DFT results

Crystal  Case  Functional  Remark  A_iso(⁶⁹Ga) [MHz]  ⁶⁹Ga anisotropic hyperfine parameter b (A∥ = a + 2b) [MHz]
hexagonal GaN  As_N–Mn_Ga center, charge -1, spin 5/2, about C3v symmetry, nucleus: Ga with 3 N at 1.94 to 1.95 Å and 1 As at 2.25 Å, 3.84 Å from the atom with the most spin, mean of 3 alike  HSE06 hybrid DFT  the isotropic part lacks core polarization  9.66  0.75